First-principles data

hydroxylated (101) surface of α-cristobalite SiO2, 4.9 OH nm⁻², all single silanols, reaction O-H* + Mn(EtCp)2 → O-Mn(EtCp)* + EtCpH (first ligand exchange), 1.63 nm² surface cell
functional: r2SCAN+rVV10
Mn-O bond length of the newly formed bond in the product: 1.86 angstrom